Simulation summary

Crystal & Space group & Theory & Remark & Magnetic moment per atom [μB/atom] & experimental value \\
\hline
FeMn2 & No. 139 & r2SCAN meta-GGA & - & 0.00 & - \\
Bi4Pd3Sr2 & No. 139 & r2SCAN meta-GGA & - & 0.00 & - \\
Al4Li4NiSi4 & No. 215 & r2SCAN meta-GGA & - & 0.00 & - \\
LiRu2Si & Fm-3m & r2SCAN meta-GGA & - & 0.00 & - \\
BaF4Fe & No. 36 & r2SCAN meta-GGA & - & 0.00 & - \\
Ga2O11Si4 & No. 1 & r2SCAN+rVV10 & - & 0.00 & - \\
C2Ho2Te & No. 15 & HSE06 hybrid DFT & 4f moments left out & 0.00 & - \\
Nb5N4 & I4/m & r2SCAN meta-GGA & - & 0.00 & - \\
Dy4P3 & No. 166 & r2SCAN meta-GGA & 4f moments left out & 0.00 & - \\
As4BeCaSi2 & No. 82 & HSE06 hybrid DFT & - & 0.00 & - \\
Fe3Rh & No. 225 & r2SCAN meta-GGA & - & 2.40 & Fe0.75Rh0.25 (alloy): saturation moment per atom 2.39 μB (0 K) \\
Be4CdTe5 & No. 119 & HSEsol & - & 0.00 & - \\